{"formula": "paratellurite (tellurium(IV) oxide)", "case": "Nb(Te)", "xc": "HSE06 hybrid DFT", "remark": "further charges may be stable", "transition level ε(+/−) measured from the VBM [eV]": 2.95, "transition level ε(+/−) measured down from the CBM [eV]": 1.21}
{"formula": "Nb2PdS4Se2", "sg": "C2/m", "xc": "r2SCAN+rVV10", "exfoliation energy [meV/Å^2]": 23.0, "E_exf per atom [meV/atom]": 78, "monolayer DOS at E_F [per eV per atom]": 0.18, "monolayer band overlap [eV]": 0.36, "monolayer work function [eV]": 5.68}
{"formula": "half-Heusler AlGeLi", "case": "B(Ge), in the growth environment that most promotes this defect", "xc": "r2SCAN with HSE06 band edges", "defect formation energy at the valence band maximum (q = 0) [eV]": 0.95, "defect formation energy at the valence band maximum (q = -1) [eV]": 0.97}
{"formula": "A15 V3Sb", "sg": "Pm-3n", "case": "(211) surface, ending in V over VSb", "xc": "r2SCAN meta-GGA", "azimuthally averaged tensile surface stress [N/m]": 2.0}
{"formula": "Ge3La2Zn6", "sg": "P-62m", "case": "Ge_Zn–Zn_Ge double antisite, charge: 0", "xc": "r2SCAN meta-GGA", "antisite pair formation energy (nearby sites) [eV]": 0.95}
{"formula": "Ir3NiTi4(101)", "sg": "I4/mmm", "case": "Ni-terminated, with Ti beneath", "xc": "r2SCAN meta-GGA", "workfunction [eV]": 4.1}
{"formula": "ordered CdTe0.75S0.25", "sg": "Pmm2", "case": "S(Cd), Wyckoff position 1a (0, 0, 0)", "xc": "HSE06 hybrid DFT", "transition level ε(+/0) measured from the VBM [eV]": 0.20, "transition level ε(+/0) measured down from the CBM [eV]": 1.15, "transition level ε(0/2−) measured from the VBM [eV]": 1.14, "transition level ε(0/2−) measured down from the CBM [eV]": 0.21}
{"formula": "cation-ordered rock-salt trilithium niobate(310)", "case": "terminated by LiO (out of Li3NbO4), with a half-occupied layer of Li4O4, Li2NbO3 (out of Li3NbO4) and Li2NbO3 beneath, from the bulk band edges", "xc": "r2SCAN meta-GGA", "electron affinity [eV]": 2.1}
{"formula": "chalcopyrite BCuSe2", "case": "Se(i)", "xc": "r2SCAN with HSE06 band edges", "transition level ε(+/0) measured from the VBM [eV]": 0.07, "transition level ε(+/0) measured down from the CBM [eV]": 2.33, "transition level ε(0/2−) measured from the VBM [eV]": 2.06, "transition level ε(0/2−) measured down from the CBM [eV]": 0.34}
{"formula": "Ba12O19V4(001)", "sg": "C2/m", "case": "terminated by a half-occupied layer of Ba2O, with Ba beneath", "xc": "r2SCAN meta-GGA", "surface energy σ [J m-2]": 0.7}
{"formula": "CuAu-I ordered In0.5Ga0.5As", "case": "nearest-neighbor Si(Ga)–V(As) pair, ordered alloy phase", "xc": "HSE06 hybrid DFT", "magnetic moment (q = +2) [μB]": 0, "magnetic moment (q = +1) [μB]": 1, "magnetic moment (q = 0) [μB]": 0}
{"formula": "H6K2O6Pt", "sg": "P-3", "xc": "r2SCAN+rVV10", "cohesive energy with SOC [eV per atom]": 3.81}
{"formula": "As4Ga2MgSn(101)", "sg": "I-42m", "case": "Sn-terminated, with As beneath, from the bulk band edges", "xc": "r2SCAN+rVV10", "VBM depth below vacuum [eV]": 5.1}
{"formula": "C4H14Br4N2Pb", "sg": "P-1", "case": "(001) surface, ending in 2 H over 2 H and N, from the bulk band edges", "xc": "r2SCAN+rVV10", "VBM depth below vacuum [eV]": 5.3}
{"formula": "S3SnZr", "sg": "Pnma", "case": "V(S), Wyckoff position 4c at (0.27, 0.25, 0.22)", "xc": "DD-RSH-CAM", "remark": "further charges may be stable", "transition level ε(2+/+) measured from the VBM [eV]": 1.01, "transition level ε(2+/+) measured down from the CBM [eV]": 0.64, "transition level ε(+/0) measured from the VBM [eV]": 1.15, "transition level ε(+/0) measured down from the CBM [eV]": 0.49}
{"formula": "Si3N4", "sg": "P63/m", "case": "Ar migration by the interstitial mechanism, β-phase, charge 0", "xc": "r2SCAN meta-GGA", "ΔE_m ([0 0 1] direction) [eV]": 0.05}
{"formula": "Ir2S4Zn(110)", "sg": "Fd-3m", "case": "S-terminated, with Ir beneath, from the bulk band edges", "xc": "HSE06 hybrid DFT", "VBM depth below vacuum [eV]": 6.5}
{"formula": "orthorhombic CaZrO3", "sg": "Pnma", "case": "Cl on O's site, site 4c at 0.46 0.25 0.61", "xc": "r2SCAN with HSE06 band edges", "remark": "further charges may be stable", "zero-phonon line for hole capture in charge state 0 [eV]": 5.41, "lattice relaxation energy for hole capture by the 0 charge state [eV]": 0.78, "mean energy of the phonons coupled to hole capture by a centre of charge 0 [meV]": 77, "S (Huang–Rhys, lower bound) for h⁺ capture at q = 0": 10.1, "classical activation energy for non-radiative capture of a hole by the defect with charge 0 [eV]": 6.90, "peak emission energy E_em for hole capture at charge 0 (if radiative) [eV]": 4.63}
{"formula": "beta-Ga2O3", "sg": "C2/m", "case": "Cl on O's site next to F on O's site", "xc": "HSE06 hybrid DFT", "magnetic moment (q = +2) [μB]": 0}
{"formula": "pyrite-type platinum diarsenide", "case": "Te(As)", "xc": "r2SCAN with HSE06 band edges", "remark": "further charges may be stable", "transition level ε(+/0) measured from the VBM [eV]": 0.61, "transition level ε(+/0) measured down from the CBM [eV]": 0.00}
{"formula": "GeSSe", "sg": "P21/c", "case": "Se(S)", "xc": "r2SCAN+rVV10 with HSE06 band edges", "N_unpaired (q = +1)": 1, "N_unpaired (q = 0)": 0.00}
{"formula": "PtTeSe4", "sg": "C2/m", "case": "self-trapped electron", "xc": "r2SCAN+rVV10", "remark": "no self-trapped carrier was found", "E_ST [eV]": 0.00}
{"formula": "B4Ca2Rh5", "sg": "Fmmm", "case": "neutral V(B), in the boron-rich limit", "xc": "r2SCAN meta-GGA", "formation energy before geometry optimization [eV]": 1.87, "net magnetic moment change Δμ [μB]": 0.0}
{"formula": "CuScHfS4", "sg": "Imma", "case": "F on S's site, site 8i at 0.24 0.25 0.01, in the growth that favours it most", "xc": "r2SCAN with HSE06 band edges", "remark": "further charges may be stable", "defect formation energy at the valence band maximum (q = +1) [eV]": -0.09, "defect formation energy at the valence band maximum (q = 0) [eV]": 0.81}
{"formula": "IrPSb(001)", "sg": "P21/c", "case": "Sb-terminated, with P beneath", "xc": "r2SCAN meta-GGA", "workfunction [eV]": 4.8}
{"formula": "Dy3Cu4Sn4", "sg": "Immm", "case": "(100) surface, ending in Dy3Cu4Sn4 over Dy3Cu4Sn4", "xc": "r2SCAN meta-GGA", "outward relaxation of surface Sn atoms relative to the slab center [angstrom]": 0.24, "outward relaxation of surface Cu atoms relative to the slab center [angstrom]": -0.25}
{"formula": "inverse perovskite GeOSr3", "sg": "Pnma", "case": "N(Ge), in the growth environment that most promotes this defect", "xc": "r2SCAN+rVV10 with HSE06 band edges", "defect formation energy at the valence band maximum (q = +1) [eV]": 1.64, "defect formation energy at the valence band maximum (q = 0) [eV]": 2.00, "defect formation energy at the valence band maximum (q = -1) [eV]": 2.76}
{"formula": "C16H36Ag2N4O5(10-1)", "sg": "C2", "case": "terminated by H (out of 3 H), with H (out of CH3O), C, CH2O (out of CH3O), 2 H, 2 H (out of 3 H) and O beneath, from the bulk band edges", "xc": "HSE06 hybrid DFT", "VBM depth below vacuum [eV]": 5.8}
{"formula": "calcite-type ferric borate(10-14)", "case": "O-terminated, with FeBO beneath, from the bulk band edges", "xc": "r2SCAN+U", "electron affinity [eV]": 5.2}
{"formula": "ordered Hf0.5Ti0.5N(0001)", "sg": "R-3m", "case": "terminated by a half-occupied layer of Ti, with N beneath", "xc": "r2SCAN meta-GGA", "azimuthally averaged tensile surface stress [N/m]": -1.3}
{"formula": "1:2 ordered perovskite barium magnesium tantalum oxide(10-10)", "case": "terminated by a half-occupied layer of BaMgO, with 2 O beneath, from the bulk band edges", "xc": "r2SCAN meta-GGA", "electron affinity [eV]": 1.1}
{"formula": "monoclinic zirconium oxide", "case": "nearest-neighbor Hf(Zr)–Ta(Zr) pair", "xc": "PBE0", "pair binding energy (Hf(Zr)× + Ta(Zr)• -> (Hf(Zr)-Ta(Zr))•, positive means attraction) [eV]": 0.01, "pair binding energy (Hf(Zr)× + Ta(Zr)× -> (Hf(Zr)-Ta(Zr))×, positive means attraction) [eV]": 0.00}